First-principles data

Compound, System, Functional, Remark, non-dissociative adsorption energy (negative if bound) [eV]
"wurtzite-structure (B4) CoO(0001) with 5.7 bridging OH per nm², standing in for the native oxide of cobalt", "MoO2Cl2 adsorbed on a full inhibitor layer of butanethiol (bound by BuSH + OH* → C4H9S* + H2O; 5.7 per nm²), less one molecule per cell,, lateral cell area: 1.40 nm²", r2SCAN+rVV10, not checked against measurements; it binds more strongly between the inhibitors, -0.51
pristine W(110), "bis(acetylacetonato)dioxomolybdenum adsorbed on a full inhibitor layer of butanethiol (bound by BuSH → C4H9S* + ½ H2; 6.1 per nm²), lateral cell area: 1.48 nm²", r2SCAN+rVV10, not checked against measurements, -0.70
"TiN (100), bare", "MoCl5 adsorbed on a full inhibitor layer of ethanethiol (bound by EtSH → C2H5S* + ½ H2; 5.0 per nm²), less one molecule per cell,, lateral cell area: 1.78 nm²", rev-vdW-DF2//r2SCAN+rVV10, not checked against measurements, -3.04
amorphous Si3N4 with surface densities of 4.3 NH2 and 4.3 NH per nm², "MoO2Cl2 adsorbed on a full inhibitor layer of octylphosphonic acid (bound by OctPO3H2 + NH2* → PC8H18O3* + NH3; 4.3 per nm²), less one molecule per cell,, lateral cell area: 1.16 nm²", HSE06-D3(BJ)//r2SCAN+rVV10, not checked against measurements; one patch of a glass that a learned potential made; the reference layer relaxed to a lower form; the slab has a lower form, -0.61
pristine Ru(0001), "dimethylbis(methylcyclopentadienyl)hafnium adsorbed on a full inhibitor layer of butanethiol (bound by BuSH → C4H9S* + ½ H2; 5.7 per nm²), less one molecule per cell,, lateral cell area: 1.57 nm²", rev-vdW-DF2//r2SCAN+rVV10, not checked against measurements, -0.63
amorphous Al2O3 (7.2 OH per nm²) after chemisorption of (ethylcyclopentadienyl)(pyrrolyl)ruthenium as O-Ru(EtCp)* at O-H* sites with release of pyrrole, "H2 adsorbed, lateral cell area: 1.11 nm²", r2SCAN+rVV10, not checked against measurements; one patch of a glass that a learned potential made; the precursor's own reaction is doubtful; the reference surface relaxed to a lower form; the slab has a lower form, -0.30
non-crystalline HfO2 with 6.7 surface OH groups per square nanometer, "tris(cyclopentadienyl)lanthanum adsorbed, lateral cell area: 1.19 nm²", r2SCAN+rVV10, not checked against measurements; one patch of a glass that a learned potential made, -1.62
non-crystalline SiO2 with 4.1 surface OH groups per square nanometer, "tetrakis(dimethylamido)hafnium adsorbed on a full inhibitor layer of octylphosphonic acid (bound by OctPO3H2 + OH* → PC8H18O3* + H2O; 4.1 per nm²), lateral cell area: 1.45 nm²", rev-vdW-DF2//r2SCAN+rVV10, not checked against measurements; one patch of a glass that a learned potential made; the slab has a lower form, -0.67
pristine Cu(111), "(cyclopentadienyl)tris(dimethylamido)hafnium adsorbed on a full inhibitor layer of butanoic acid (bound by nPrCOOH → C4H7O2* + ½ H2; 6.1 per nm²), less one molecule per cell,, lateral cell area: 1.48 nm²", rev-vdW-DF2//r2SCAN+rVV10, not checked against measurements, -0.52
"model native oxide of Mo: a-MoO3, 4.1 OH nm⁻²", "H2O adsorbed on a full inhibitor layer of ethanol (bound by EtOH + OH* → C2H5O* + H2O; 3.4 per nm²), lateral cell area: 1.46 nm²", r2SCAN+rVV10, this method missed its lab check on layers' densities and losses; one patch of a glass that a learned potential made, -0.51
pristine Mo(110), "(tert-butylimido)tris(dimethylamido)tantalum adsorbed on a full inhibitor layer of butanethiol (bound by BuSH → C4H9S* + ½ H2; 5.9 per nm²), less one molecule per cell,, lateral cell area: 1.54 nm²", r2SCAN+rVV10, not checked against measurements; its electronic state is in doubt, -0.67
pristine Si–Co–Si trilayer-terminated CoSi2(111), "MoO2Cl2 adsorbed on a full inhibitor layer of butanethiol (bound by BuSH → C4H9S* + H*; 3.6 per nm²), less one molecule per cell,, lateral cell area: 1.10 nm²", r2SCAN+rVV10, not checked against measurements, -2.44
"Si0.5Ge0.5(100) whose mixed Si-Ge dimers bear OH on Si and H on Ge, on alternating sides of the row", "MoCl5 adsorbed, lateral cell area: 1.22 nm²", r2SCAN+rVV10, not checked against measurements; one random arrangement of the alloy, -1.66
"monoclinic ZrO2(-111), hydroxylated (4.5 bridging OH per nm²)", "(benzene)(1,3-cyclohexadiene)ruthenium adsorbed, lateral cell area: 1.33 nm²", r2SCAN+rVV10, not checked against measurements, -0.99